r2SCAN run on Ti4Co2Al5 [P2/m] finished: resistivity times mean free path along worst axis = 57.1 ×10⁻¹⁶ Ω m²
r2SCAN run on AgPtInO4 [Imma] finished: hole mass (along a) = 0.80 m_e, hole mass (along c) = 1.6 m_e, hole mass (along b) = 36 m_e
r2SCAN run on Ra3Yb4O9 [R32] finished: mean electron mass = 49.00 electron masses
r²SCAN+rVV10 run on C30H22Cl4CuN8O4 [P-1] finished: elastic constant (C24) = -1.8 GPa, elastic constant (C25) = -1.2 GPa, elastic constant (C26) = -12.9 GPa, elastic constant (C34) = -5.4 GPa, elastic constant (C35) = 7.8 GPa, elastic constant (C36) = -2.6 GPa
HSE06 run on Y3ScSe6 [R-3] finished: calculated least direct gap = 2.98 eV, calculated band gap with spin-orbit coupling = 2.80 eV, calculated least direct gap with spin-orbit coupling = 2.85 eV
r2SCAN run on Mg6Cu16Si7 [Fm-3m] finished: nearest neighbours (Cu–Si) = 2.36 Å, nearest neighbours (Mg–Cu) = 2.78 Å
HSE06 run on C12H11N2O8V [P21/m] finished: calculated least direct gap = 3.33 eV, calculated band gap with spin-orbit coupling = 3.20 eV
r2SCAN run on Sr15Pd5O24 [C2] finished: nearest neighbours (Pd–O) = 2.02 Å, nearest neighbours (Sr–O) = 2.44 Å